Calculated properties

TiPdPtGa intermetallic (F-43m, no. 216) | HSE12s (remark: doubtful: the cell is unstable against strain in DFT) | incompressibility: 193 GPa
Sc2ZnGeO6 (R3, no. 146) | DFT-PBEsol | incompressibility: 152 GPa
Mg2Ti3Ag intermetallic (P4/mmm, no. 123) | PET-OMat-S (machine-learned potential) (remark: doubtful: the cell is unstable against strain in DFT) | incompressibility: 77 GPa
Ca2Ag3La intermetallic (P4/mmm, no. 123) | SevenNet-0 (machine-learned potential) | incompressibility: 40 GPa